DFT results

1. chromium arsenide CrAs2 [#36], (100) slab, 9.1 Å thick layer: DFT (PBEsol) (remark: doubtful) electron work function 4.5 eV